compound & space group & method & result & experimental value \\
\hline
HgS & P3221 & DFT (PBE) & density 6.888 g/cm³; mean distance to the nearest neighbour 2.382 Å; lattice constant c 9.765 Å; mean distance from the S site to its 2 nearest neighbours 2.382 Å & density = 8.18 g/cm³ (cinnabar, 298 K, approximate), a = 4.16, c = 9.52 Å (cinnabar type (B9)) \\
Ga5N2P3 & Imm2 & DFT (PBEsol) & density 4.824 g/cm³; mean distance to the nearest neighbour 2.103 Å; lattice constant a 3.574 Å; lattice constant b 18.18 Å; lattice constant c 4.974 Å; mean distance from the Ga site to its first shell of neighbours 2.120 Å & - \\
Sn5SSe4 & R-3m & DFT (PBEsol) & density 6.064 g/cm³; mean distance to the nearest neighbour 2.946 Å; lattice constant a 4.180 Å; lattice constant c 51.12 Å; mean distance from the Sn site to its 6 nearest neighbours 2.955 Å & - \\
Zr3Tl intermetallic & Pm-3n & DFT (PBEsol) & density 9.116 g/cm³; mean distance to the nearest neighbour 2.875 Å; lattice constant a 5.585 Å; mean distance from the Tl site to its 12 nearest neighbours 3.122 Å & - \\
ordered InP0.8Sb0.1As0.1 & Pm & DFT (PBE) & density 4.770 g/cm³; mean distance to the nearest neighbour 2.594 Å; lattice constant a 7.414 Å; lattice constant b 4.272 Å; lattice constant c 17.68 Å; β of the conventional cell 98.06 ° & - \\
Zr2CN & R-3m & DFT (PBEsol) & density 7.032 g/cm³; mean distance to the nearest neighbour 2.289 Å; lattice constant a 3.268 Å; lattice constant c 31.94 Å; mean distance from the Zr site to its 6 nearest neighbours 2.309 Å & - \\
PdCo intermetallic & P3m1 & DFT (PBEsol) & density 10.80 g/cm³; mean distance to the nearest neighbour 2.543 Å; lattice constant a 2.644 Å; lattice constant c 33.60 Å; mean distance from the Pd site to its 12 nearest neighbours 2.646 Å & - \\
LaNi2B2C & I4/mmm & DFT (PBE) & density 6.819 g/cm³; mean distance to the nearest neighbour 1.903 Å; lattice constant a 3.794 Å; lattice constant c 9.807 Å; mean distance from the La site to its 4 nearest neighbours 2.683 Å & a = 3.801 Å (298 K) \\
Pt4Na7Sb & R3 & DFT (PBEsol) & density 5.727 g/cm³; mean distance to the nearest neighbour 2.726 Å; mean distance from the Na site to its 4 nearest neighbours 2.983 Å & - \\
potassium scandium hafnium oxide (KScHf2O6) & Amm2 & DFT (PBE) & density 6.370 g/cm³; mean distance to the nearest neighbour 2.095 Å; lattice constant a 8.200 Å; lattice constant b 5.704 Å; lattice constant c 5.986 Å; mean distance from the Sc site to its first shell of neighbours 1.960 Å & - \\
iron germanide (Fe3Ge) & Pm-3m & DFT (PBEsol) & density 8.662 g/cm³; mean distance to the nearest neighbour 2.534 Å; lattice constant a 3.584 Å; mean distance from the Fe site to its 12 nearest neighbours 2.534 Å & a = 3.66 Å (cubic L1_2 (ε1)) \\
AuZnGa4 & Pmn21 & DFT (PBEsol) & density 8.630 g/cm³; mean distance to the nearest neighbour 2.632 Å; lattice constant a 4.151 Å; lattice constant b 6.572 Å; lattice constant c 7.636 Å; mean distance from the Zn site to its 9 nearest neighbours 2.733 Å & - \\
SmPdGa3 & I-4m2 & DFT (PBE) & density 7.820 g/cm³; mean distance to the nearest neighbour 2.698 Å; lattice constant a 4.274 Å; lattice constant c 10.83 Å; mean distance from the Pd site to its 4 nearest neighbours 2.579 Å & - \\
LuPtSn intermetallic & P-62m & DFT (PBE) & density 12.71 g/cm³; mean distance to the nearest neighbour 2.863 Å; lattice constant a 7.467 Å; lattice constant c 3.967 Å; mean distance from the Lu site to its 11 nearest neighbours 3.154 Å & a = 7.382, c = 3.902 Å (Fe2P type) \\
In4ScBAs5N & P3m1 & DFT (PBEsol) & density 5.255 g/cm³; mean distance to the nearest neighbour 2.361 Å; lattice constant a 4.045 Å; lattice constant c 20.15 Å; mean distance from the B site to its first shell of neighbours 1.458 Å & - \\
lanthanum niobium oxide (LaNbO4) & Cmmm & DFT (r2SCAN) & density 5.549 g/cm³; mean distance to the nearest neighbour 2.051 Å; lattice constant a 7.237 Å; lattice constant b 7.424 Å; lattice constant c 3.295 Å; mean distance from the La site to its 6 nearest neighbours 2.388 Å & LaNbO4 (monoclinic, C2/c): density = 5.906 g/cm³ (powder, X-ray density, XRD unit cell) \\